Formula & Space group & Case & Functional & Remark & Result \\
\hline
Ir$_{2}$PdNiSiGe$_{3}$ & No. 6 & - & LDA & - & mean density of states in a window of roughly ±0.4 eV centred on E$_{F}$ 0.278 states/eV per atom; mixing energy relative to Ir$_{2}$PdNiSi$_{4}$ and Ir$_{2}$PdNiGe$_{4}$ in the Pm structure -8.681 meV/atom \\
Zr$_{4}$CoAu & No. 97 & - & MACE-MPA-0 (machine-learned potential) & without LO-TO splitting & top zone-centre optical mode 208 cm-1 \\
C15b CaMgNi$_{4}$ & - & B$_{\mathrm{i}}^{0}$ defect, 24-atom cell, from the pure elements & PET-OMat-S (machine-learned potential) & - & formation enthalpy 0.81 eV \\
InGaO$_{3}$ & No. 148 & (0001)-oriented surface, 18.8 Å film & PBEsol & - & ionisation energy 6.23 eV \\
Ir$_{5}$CoAl$_{6}$ & No. 65 & Al$_{\mathrm{Ir}}^{0}$ defect (site 3 of 3), 36-atom cell, from the pure elements & PET-OMat-S (machine-learned potential) & - & formation enthalpy 2.46 eV \\
TaNb3Se8 & P2/m & Sb substituting for Nb (site 1 of 2), 1 in 6 & r2SCAN & - & mean density of states in a window of roughly ±0.4 eV centred on E$_{F}$ 0.452 states/eV per atom \\
GaSb & No. 129 & - & PBE & doubtful & c-axis lattice parameter 5.098 Å \\
HfZrTi2O8 & Cm & neutral O vacancy (site 2 of 8), 36-atom cell, from the pure elements & SevenNet-l3i5+D3(BJ) (machine-learned potential) & - & formation enthalpy 5.47 eV \\
Pb$_{2}$TeS & No. 123 & - & PBEsol & - & mixing energy relative to PbTe and PbS in the Fm$\bar{3}$m structure 86.47 meV/atom \\
Ge$_{2}$SSe & No. 160 & H$_{\mathrm{i}}^{0}$ defect, 28-atom cell & LAK & - & computed energy gap between occupied and unoccupied states 0.000 eV \\
PtCuSn$_{2}$ & No. 164 & (10$\bar{1}$0)-oriented surface, 7.0 Å film & RPBE & doubtful: the k-mesh, or the interpolation on it, may be too coarse & mean density of states in a window of roughly ±0.2 eV centred on E$_{F}$ 0.464 states/eV per atom \\
Sn$_{2}$PtS$_{5}$Se & No. 156 & Cr$_{\mathrm{Pt}}$ defect, 1 in 4 & r2SCAN & - & highest spin magnetic moment among all atomic sites 3.027 Bohr magnetons \\
Mg$_{2}$TiSiO$_{6}$ & No. 8 & - & PBE & - & cell parameter a 11.16 Å; unit-cell parameter b 2.899 Å; c-axis lattice parameter 6.472 Å \\
Sc$_{3}$BiO$_{4}$Se$_{2}$ & No. 38 & - & r2SCAN & - & orientationally averaged effective hole mass (harmonic average) 0.721 m_e \\
CdZnV$_{2}$O$_{7}$ & No. 5 & - & AM05 & - & formation enthalpy -1.99 eV/atom \\
Lu$_{2}$O$_{3}$ & - & (0001) slab, about 12 Å thick & LAK & - & ionisation energy 7.07 eV \\